Calculated properties

Formula; Space group; Case; Functional; Remark; Substitution energy [eV]
Mg2YIn3; C2/m; tin on the indium site (Sn_In) (next to 4 In, 4 Mg and 4 Y), on 1 of 18 sublattice sites; PBEsol; -; -0.31
2H-niobium disulfide; P63/mmc; gadolinium on the niobium site (Gd_Nb), on 1 of 8 sublattice sites; r²SCAN+D3(BJ); doubtful: it includes the strain energy of another functional's geometry; -0.03
delafossite silver aluminate; R-3m; niobium on the aluminum site (Nb_Al), on 1 of 13 sublattice sites; HSE06; doubtful: it includes the strain energy of another functional's geometry; 3.50
CdHg6Te7; Cm; Br substituting for Te (site 6 of 7), 1 in 21; r²SCAN-L; doubtful: it includes the strain energy of another functional's geometry; -0.33
Ti6NO; R-3; F substituting for O, 1 in 4; PBEsol; -; 2.29
NbWMo2Te8; Pm; antimony on the tellurium site (Sb_Te) (site 7 of 8), on 1 of 32 sublattice sites; rVV10; -; 0.64
1T-tin disulfide; -; platinum on the tin site (Pt_Sn), on 1 of 9 sublattice sites; optB88-vdW; doubtful: it includes the strain energy of another functional's geometry; -0.11
BaIrGa2; P63/mmc; zinc on the gallium site (Zn_Ga), on 1 of 16 sublattice sites; HSE06; -; 0.63
SrCa2ZnN; Pmmm; K substituting for Sr, 1 in 6; SOGGA; doubtful: it includes the strain energy of another functional's geometry; 1.47
ZrNi2Si2; I4/mmm; ruthenium on the silicon site (Ru_Si), on 1 of 10 sublattice sites; r²SCAN; -; 2.68
ZrPdAs; P31m; Ti substituting for Zr, 1 in 9; r²SCAN-L; -; 0.68
CaAg2Se2; P-3m1; indium on the calcium site (In_Ca), on 1 of 6 sublattice sites; PBEsol; -; 3.50